Simulation summary

Crystal; Space group; System; Method; Work function [eV]
Zr2RuAl3; P63/mmc; (0001) surface, ending in 3 Al over Zr; r²SCAN; 4.67
V₂Fe₃Ge₂; #160; (101̄1) face, outermost layer half a layer of Ge, subsurface V; r²SCAN; 4.10
Ba₄Mo₃O₁₀; #139; (001) face, outermost layer O, subsurface Ba; r²SCAN; 1.01
NbNi₄P₁₆; #15; (110) face, outermost layer NiP₂, subsurface 2 P; r²SCAN; 5.13
Ta₃WIr₄; #47; (001) face, outermost layer TaIr, subsurface WIr; r²SCAN; 4.74
YFeRh₄Ga₂; #123; (112) face, outermost layer 2 Rh, subsurface YFeGa₂; r²SCAN; 4.06
Li3Ga2; R-3m; (0001) surface, ending in Li over Li and Ga; r²SCAN; 2.89
CsCl-type VFe; -; (111) face, outermost layer half a layer of V, subsurface Fe; r²SCAN; 3.91
LaRh₂P₂; #129; (101) face, outermost layer half a layer of La, subsurface RhP; r²SCAN; 2.77
HfCoSi; #62; (001) face, outermost layer Co, subsurface Si; r²SCAN; 4.46
SrZn2; Imma; (011) surface, ending in Sr over Zn; r²SCAN; 2.35
Mn₃GeC; #140; (101) face, outermost layer Mn, subsurface MnGe; r²SCAN; 4.38
Co₄Ni; #87; (110) face, outermost layer Ni, subsurface Co; r²SCAN; 4.42
YPdZn; #62; (001) face, outermost layer Zn, subsurface Pd; r²SCAN; 4.02
Heusler Pd₂HfSn; -; (100) face, outermost layer half a layer of Pd, subsurface HfSn; r²SCAN; 4.30
shandite Rh3Sn2S2; R-3m; (0001) surface, ending in S over Rh3Sn; r²SCAN; 5.54
V₃S₄; #176; (0001) face, outermost layer V₃S₄, subsurface V₃S₄; r²SCAN; 5.08
YbCuGa₃; #12; (102̄) face, outermost layer YbCuGa₃, subsurface YbCuGa₃; r²SCAN; 4.08
CsCl-type MgRh; -; (100) face, outermost layer Mg, subsurface Rh; r²SCAN; 3.08
TiW₃; #123; (001) face, outermost layer 2 W, subsurface TiW; r²SCAN; 4.10
HfTaFe4; F-43m; (110) surface, ending in 2 Fe over HfTaFe2; r²SCAN; 4.09
Zr₂Ir; #140; (110) face, outermost layer Zr, subsurface 2 Ir; r²SCAN; 3.41
NbIr; #51; (101) face, outermost layer Ir, subsurface Nb; r²SCAN; 4.61
Nd2CdGe2; P4/mbm; (110) surface, ending in Nd over 2 Cd; r²SCAN; 3.16